First-principles data

NiTiSiO5 in P21/c by r2SCAN+U -> mean atomic volume 11.2 Å3/atom
Mg4SnB2 in Amm2 by r2SCAN -> D<sub>calc</sub> 3.37 g/cm³, energy above the convex hull of competing phases 58 meV/atom, cohesive energy 3.34 eV atom⁻¹, N(E<sub>F</sub>) 0.27 per eV per atom
LiGaP4O12 in Pbcn by HSE06 -> theoretical E<sub>g</sub> 7.46 eV
monoclinic W<sub>2</sub>SnO<sub>7</sub> in P2/c by HSE06 -> theoretical E<sub>g</sub> 2.44 eV
monoclinic Nb<sub>6</sub>C in P2<sub>1</sub>/m by r2SCAN -> net magnetization 0.00 Bohr magnetons per atom
trigonal ZrScMgN<sub>3</sub> in P3m1 by AFQMC on cohesion (with the RPA's size correction) -> AFQMC cohesive energy 6.12 eV atom⁻¹, ratio of the correlation contribution to the total cohesive energy 40 %
triclinic VCu<sub>3</sub>O<sub>6</sub> in P-1 by r2SCAN -> D<sub>calc</sub> 5.23 g/cm³, energy above the convex hull of competing phases 31 meV/atom, cohesive energy 4.66 eV atom⁻¹
(101) alpha-cristobalite silica surface by r2SCAN -> ionisation energy 8.11 eV; vs observed: SiO2 (amorphous): ionisation energy = 9.4 eV